Computed values

PBEsol ΔSCF on HSE06 geometries run on fully strained Al0.25Ga0.75As on (001) GaAs, Al atom (bonded to 1 Ga at 2.41 Å and 3 As at 2.46 Å; bonded to the added Ga; 3.5 Å into the Al0.25Ga0.75As from the interface) at Ga on As's site (charge -1; spin moment 1 μB; 4.9 Å into the Al0.25Ga0.75As from the interface) in a stack (remark: atoms' shifts narrowly missed their lab check; one small model of the interface; the alloy is an ordered stand-in; not converged with the cell's size; the frozen core made Al's shifts 12% off in test molecules) finished: contribution of initial-state effects to the aluminum 2p XPS shift compared with the same atom without the defect = -0.86 eV, final-state term of ΔEB(Al 2p) relative to the same atom in the defect-free model = -0.05 eV
PBEsol ΔSCF on HSE06 geometries run on non-crystalline Al2O3 layer over a non-crystalline InGaZn4O7 underlayer, Al atom (bonded to 4 O at 1.70 to 1.80 Å; 2.7 Å from the defect's centre; 1.4 Å into the amorphous InGaZn4O7 from the interface) at an O vacancy with added N (charge +2; spin moment 1 μB; 0.6 Å into the amorphous InGaZn4O7 from the interface) in a stack (remark: atoms' shifts narrowly missed their lab check; one small model of the interface; includes a wider rearrangement of the stack; the frozen core made Al's shifts 12% off in test molecules; includes this model's interface dipole) finished: initial-state contribution to the Al 2p core-level shift relative to the mean line position inside defect-free amorphous Al2O3 = 0.58 eV, final-state term in ΔEB(Al 2p), taking the interior mean of the defect-free amorphous Al2O3 as zero = -0.34 eV